First-principles data

According to DFT-LDA, W₄Se₅S₃ (Cm, monoclinic) (remark: doubtful: it includes the strain energy of another functional's geometry) has a formation energy per atom of -0.76 eV per atom.
At the vdW-DF-C09 level, AgIn2LaBi2 (P-3m1) shows a mean atomic volume of 27.0 Å³ per atom.
At the DFT (PBEsol) level, Zn₃Bi₂ (P-3m1, trigonal) shows a crystallographic density D_x of 8.734 g cm⁻³, an average nearest-neighbor distance ⟨d_NN⟩ of 2.818 Å, an a-axis length of 4.248 Å, a unit cell dimension c of 7.473 Å and an average distance from the Bi site to its 7 nearest neighbors of 2.880 Å.
At the DFT (PBEsol) level, LiNi₂ (Fd-3m, cubic) shows a VRH Poisson's ratio of 0.257, a polycrystalline P-wave velocity of 6.016 km s⁻¹, a polycrystalline shear wave velocity of 3.439 km s⁻¹ and an elastic Debye temperature θ_D of 499.2 K.
According to r2SCAN meta-GGA, Ag2Sb2SeS5 (Cm) (at 1.5 GPa) has an a-axis length of 14.24 Å, a b of 3.784 Å, a unit cell dimension c of 9.482 Å, a crystallographic density D_x of 4.842 g cm⁻³, an average nearest-neighbor distance ⟨d_NN⟩ of 2.481 Å and a shortest Ag–neighbor distance in the first coordination shell of 2.540 Å.
At the PET-OMat-S (machine-learned potential) level, NbNi₇ (Fm-3m, cubic) shows a min. optical phonon freq. at Γ (imag. as negative) of 103.7 cm^-1.
According to DFT (PBEsol), Cu₂CdIn₂Se₅ (Cm, monoclinic) (+0.8% (001) biaxial strain) has a mean atomic volume of 25.0 Å³ per atom.
According to DFT (PBEsol), PbHg₅S₄Se₂ (P3m1, trigonal) has a formation energy per atom of -0.22 eV per atom.
According to rev-vdW-DF2, Zn2CrSe4 (P-42m) has a mean atomic volume of 25.6 Å³ per atom.
At the r2SCAN meta-GGA level, K₂ScTlF₆ (R3, rhombohedral) (remark: doubtful: it includes the strain energy of another functional's geometry) shows a formation energy per atom of -3.33 eV per atom.
At the r2SCAN meta-GGA level, NiAu (R-3m) (on the lattice of PdAu) (remark: doubtful) shows a density of states within about 0.2 eV of the Fermi energy of 1.246 states/eV per atom and a mean Fermi speed of 3.121 10⁵ m/s.
At the DFT (PBEsol) level, Sc2PtAl4Ge2 (I4/mmm) shows a mean atomic volume of 17.7 Å³ per atom.